Ag₂Mg₂SeO₆ (C2/m) | DFT-r2SCAN | VB1–VB2 splitting 1.03 eV
VAtO5 (Cc) | r2SCAN+rVV10 | VB1–VB2 splitting 0.01 eV
carlfriesite (CaTe₃O₈) | DFT-r2SCAN | VB1–VB2 splitting 0.00 eV
sodium praseodymium chromium oxide NaPrCr₂O₈ (I-4m2) | DFT-r2SCAN | VB1–VB2 splitting 0.03 eV